Simulation summary

orthorhombic Ag$_2$InAsS$_4$ (space group Aem2)
functional: r²SCAN
remark: doubtful
directional harmonic mean hole mass ⟨1/m$_h$*⟩⁻¹: 1.947 m_e

monoclinic Sn$_4$H$_8$N$_2$S$_2$ (space group C2/c), ε$_{biax}$ = +2% in the (001) plane, all other strains zero
functional: r2SCAN+rVV10
directional harmonic mean hole mass ⟨1/m$_h$*⟩⁻¹: 2.648 m_e
energy relative to the unstrained structure: 0.998 meV/atom
average of the two in-plane principal stresses (tension taken as positive): 0.469 GPa

monoclinic ZrPtS$_4$ (space group P2/m)
functional: r2SCAN+D3(BJ)
directional harmonic mean hole mass ⟨1/m$_h$*⟩⁻¹: 0.645 m_e

rhombohedral Cu$_3$AuS$_2$ (space group R32), uniaxial ε_[0001] = +4.5%, ε$_⊥$ = 0
functional: r²SCAN
directional harmonic mean hole mass ⟨1/m$_h$*⟩⁻¹: 1.912 m_e
energy relative to the unstrained structure: 5.789 meV/atom
uniaxial tensile stress (negative in compression): 2.123 GPa

C4H6 (space group C2/m)
functional: PBEsol+D3(BJ)
remark: doubtful
directional harmonic mean hole mass ⟨1/m$_h$*⟩⁻¹: 1.329 m_e

trigonal PbMgS$_2$ (space group P3m1), 2 GPa
functional: GGA-PBEsol
directional harmonic mean hole mass ⟨1/m$_h$*⟩⁻¹: 0.592 m_e

orthorhombic CH$_4$N$_2$Te (space group Pnma)
functional: LDA
remark: doubtful
directional harmonic mean hole mass ⟨1/m$_h$*⟩⁻¹: 2.187 m_e

trigonal BeCdHgSe$_3$ (space group P3m1), under biaxial strain of +1% in the (0001) plane
functional: GLLB-SC
directional harmonic mean hole mass ⟨1/m$_h$*⟩⁻¹: 0.225 m_e

monoclinic Nb$_3$VO$_{10}$ (space group Pm)
functional: LAK
directional harmonic mean hole mass ⟨1/m$_h$*⟩⁻¹: 2.111 m_e

orthorhombic SrGe$_2$Te$_3$ (space group Immm)
functional: GGA-PBEsol
remark: doubtful
directional harmonic mean hole mass ⟨1/m$_h$*⟩⁻¹: 0.129 m_e

monoclinic cadmium metasilicate, -2% [010] uniaxial strain
functional: GGA-PBEsol
remark: doubtful
directional harmonic mean hole mass ⟨1/m$_h$*⟩⁻¹: 5.854 m_e

tetragonal GdAuOSe (space group P4/nmm)
functional: r²SCAN
directional harmonic mean hole mass ⟨1/m$_h$*⟩⁻¹: 0.423 m_e
maximum atom-resolved spin moment: 6.918 μ_B

triclinic MnGeF$_6$ (space group P-1)
functional: GGA-PBEsol
remark: doubtful
directional harmonic mean hole mass ⟨1/m$_h$*⟩⁻¹: 3.740 m_e

tetragonal YNbS$_4$ (space group I4$_1$/a)
functional: r²SCAN
remark: doubtful
directional harmonic mean hole mass ⟨1/m$_h$*⟩⁻¹: 1.007 m_e

CaPb2O5 (space group C2/c)
functional: GLLB-SC
remark: doubtful
directional harmonic mean hole mass ⟨1/m$_h$*⟩⁻¹: 1.844 m_e

monoclinic ZnHgV$_2$O$_7$ (space group C2/m), C2 ordered phase, 67% dissimilar pairs
functional: r²SCAN
directional harmonic mean hole mass ⟨1/m$_h$*⟩⁻¹: 2.037 m_e
median of the optical transition energies: 5.746 eV
E − E(C2 order, 100% unlike pairs): 2.464 meV/atom